Simulation summary

crystal  system  method  work function [eV]
Hf-Ni-Zn-In compound Hf2Ni4ZnIn  (10-10) thin film, around 7 Å in thickness  vdW-DF-cx  4.12